Simulation summary

We ran MS1 on a Fe substitutional on In (Fe_In) in 3R-AgInO2 (14.3% Fe) and found that its total spin moment ms of the cell is 1.074 μ_B and its highest spin moment of any atom is 1.003 μ_B. When a (101)-oriented surface of D8m V5Si3 (6.3 Å film) is calculated with HSEsol (remark: doubtful: it includes the strain energy of another functional's geometry), the specific surface energy is 2.7 J/m^2. When the vanadium gallium oxide VGaO3 [Cmcm, no. 63] is calculated with PBEsol (remark: not the ground state), the electronic DOS in a window of about ±0.2 eV centered on the Fermi energy is 0.297 states/eV per atom, the spin polarisation near the Fermi level is 99.16 % and the highest spin moment of any atom is 1.644 μ_B. We ran MGGAC on Ba4Pd4LiAg3Zn4 [R3m] and found that its electronic DOS in a window of about ±0.4 eV centered on the Fermi energy is 0.440 states/eV per atom.